Calculated properties

According to LDA, Hf2ZrSSe5 (space group Cm) (remark: doubtful: it includes the strain energy of another functional's geometry) has an enthalpy of mixing ΔH_mix from the Cm end members Hf3SSe5 and Zr3SSe5 of -0.701 meV atom⁻¹.